Computed values

Within r2SCAN+rVV10, the reaction O-Si(SiCl3)Cl2* + H2 → O-SiH(SiCl3)Cl* + HCl (co-reactant's ligand exchange; following O-H* + Si2Cl6 → O-Si(SiCl3)Cl2* + HCl; the grafted Si is bonded to one O of the surface; SiCl3 = trichlorosilyl) on hydroxylated α-cristobalite SiO2(101) (single silanols, 4.9 OH/nm²) (A_cell = 1.63 nm²) (remark: this method missed its lab check on barriers) is found to have an activation barrier (from the adsorbed state) of 1.97 eV, a transition-state energy (relative to the separated reactants) of 1.89 eV, a reverse barrier (from the adsorbed products) of 1.16 eV and an overall barrier (largest rise from any state to a later one, desorption included) of 1.97 eV.
The reaction N-Ti(NH2)(NMe2)2* + NH3 → N-Ti(NH2)2(NMe2)* + HNMe2 (co-reactant's ligand exchange; following N-H* + Ti(NMe2)4 → N-Ti(NMe2)3* + HNMe2 and then N-Ti(NMe2)3* + NH3 → N-Ti(NH2)(NMe2)2* + HNMe2; the grafted Ti is bonded to one NH of the surface) on NH2/NH-terminated β-Si3N4(0001) (6.0 and 6.0 nm⁻², respectively) (A_cell = 1.50 nm²) was studied in RPBE//r2SCAN+rVV10 (remark: r2SCAN+rVV10 missed its lab check on barriers), where its activation barrier (from the adsorbed state) equals 1.26 eV, its transition-state energy (relative to the separated reactants) equals 1.30 eV, its reverse barrier (from the adsorbed products) equals 0.23 eV and its overall barrier (largest rise from any state to a later one, desorption included) equals 1.30 eV.